Calculated properties

Experiment gives GeSe (Pnma) a formation enthalpy of -50.3 kJ/mol (298.15 K, fluorine combustion calorimetry). Calculations on cubic germanium selenide with DFT (PBEsol) yield a formation energy from the elements of -0.3 eV per atom.

With PET-MAD-S 1.6 (machine-learned potential), we obtain for InGaTe₂H₂ in Pmm2 a formation energy from the elements of 0.2 eV per atom.